| crystal | symmetry | system | theory | remark | result |
|---|---|---|---|---|---|
| MgCd3S3Te | Cm, monoclinic | neutral missing Cd atom (V_{Cd}) (site 5 of 6), supercell size: 32 atoms, reference: pure elements | PBEsol | - | defect formation energy 3.12 eV |
| Cu4In2SnBi | Pmm2, orthorhombic | - | PBEsol | - | energy of formation 0.01 eV/atom |
| IrMoO5 | Amm2 | Al substituting for Ir, 1 in 4 | r2SCAN | doubtful | density of states within about 0.4 eV of the Fermi level 0.306 states/eV per atom |
| Zr3Ti3Ge2P | P-62m, hexagonal | neutral B interstitial (B_{i}), supercell size: 27 atoms, reference: pure elements | optB88-vdW | doubtful: it includes the strain energy of another functional's geometry | defect formation energy 1.01 eV |